Computed values

Task: estimate the DFT-r2SCAN result for Nb13 Ti3 (Amm2, #38).
Answer: mean Bader charge (Ti) 0.82 e and mean Bader charge (Nb) -0.19 e

Q: What does DFT-r2SCAN give for Au6 Ge1 Zn2 (C2/m, #12)?
A: The nearest neighbours (Au–Ge) is 2.61 Å and the nearest neighbours (Au–Zn) is 2.70 Å.

Task: estimate the r²SCAN+rVV10 result for ordered SrBr1.6Cl0.4 (P4/n, #85).
Answer: energy above hull 0.0 meV/atom, cohesive energy 4.15 eV/atom and density 4.20 g/cm³

Q: What does DFT-r2SCAN give for F11 Fr1 Pa2 (Ibam, #72)?
A: The electrons per atom (filled shells, Pa 6d) is 1.2, the band centre from the valence band top (filled shells, Pa 6d) is -2.46 eV, the electrons per atom (filled shells, Pa 5f) is 1.3, the band centre from the valence band top (filled shells, Pa 5f) is -1.44 eV, the electrons per atom (filled shells, F 2p) is 5.4 and the band centre from the valence band top (filled shells, F 2p) is -1.44 eV.

Task: estimate the r²SCAN+U result for Cl6 In2 U1 (P2_1/c, #14).
Answer: energy of formation -1.61 eV/atom

Task: estimate the DFT-r2SCAN result for BaMnRhAs2 (I-4m2).
Answer: elastic constant (C11) 115 GPa, elastic constant (C12) 28.4 GPa, elastic constant (C13) 52.7 GPa, elastic constant (C33) 87.1 GPa, elastic constant (C44) 36.3 GPa and elastic constant (C66) 31.4 GPa

Task: estimate the DFT-r2SCAN result for Ga2 Mg1 Ru1 Sr1 (P4/mmm, #123).
Answer: reflectance (450 nm) 42 %, reflectance (550 nm) 39 %, reflectance (633 nm) 39 % and reflectance (650 nm) 39 %

Q: What does DFT-r2SCAN give for As1 C1 Ti1 V1 (P-3m1, #164)?
A: The resistivity times mean free path along worst axis is 25.1 ×10⁻¹⁶ Ω m².

Q: What does DFT-r2SCAN give for Na1 O6 Os1 Y2 (P2_1/c, #14)?
A: The mean Bader charge (Na) is 0.86 e, the mean Bader charge (Y) is 2.25 e, the mean Bader charge (Os) is 2.30 e and the mean Bader charge (O) is -1.28 e.

Task: estimate the DFT-r2SCAN result for Ba3IrIn2 (C2/c).
Answer: resistivity times mean free path along worst axis 65.3 ×10⁻¹⁶ Ω m²

Q: What does DFT-r2SCAN give for O6 Sc1 Ta1 Yb2 (P2_1/c, #14)?
A: The mean Bader charge (Yb) is 1.72 e, the mean Bader charge (Sc) is 2.05 e, the mean Bader charge (Ta) is 2.86 e and the mean Bader charge (O) is -1.39 e.

Task: estimate the DFT-HSE06 result for Ac1 La1 P2 Pd2 (P-3m1, #164).
Answer: theoretical band gap 0.00 eV

Task: estimate the r²SCAN with spin–orbit coupling result for Br5 K4 Tl1 (I4/m, #87).
Answer: valence spin splitting 0.00 meV, valence spin splitting coefficient α 0.00 eV Å, conduction spin splitting 0.00 meV and conduction spin splitting coefficient α 0.00 eV Å

Task: estimate the DFT-r2SCAN result for Cu2 In3 Sr3 (C2/m, #12).
Answer: electrons per atom (filled shells, Cu 3d) 9.8, band centre from the Fermi level (filled shells, Cu 3d) -3.10 eV, electrons per atom (filled shells, In 5s) 1.6, band centre from the Fermi level (filled shells, In 5s) -5.28 eV, electrons per atom (filled shells, In 5p) 2.8 and band centre from the Fermi level (filled shells, In 5p) -1.59 eV

Q: What does r²SCAN shifted to the HSE06 gap give for Cu1 Pb2 S5 U1 (Cmc2_1, #36)?
A: The refractive index at 589 nm (along a) is 3.57, the refractive index at 589 nm (along b) is 3.67 and the refractive index at 589 nm (along c) is 3.25.

Task: estimate the r²SCAN+rVV10 result for C7H8BrNO2S (P2_1/c, #14).
Answer: energy above hull 279 meV/atom, cohesive energy 4.61 eV/atom and density 1.93 g/cm³